{"formula": "SrAg5Al7", "sg": "Imm2", "xc": "vdW-DF-cx", "average DOS within approximately ±0.4 eV of the Fermi level [states/eV per atom]": 0.256}
{"formula": "strontium yttrium silver selenide (SrYAgSe3)", "sg": "P21/m, #11", "case": "V_Y⁰, 24-atom cell, μ_i = μ_i(pure element)", "xc": "LDA", "remark": "doubtful: it includes the strain energy of another functional's geometry", "ΔE_f [eV]": 7.67}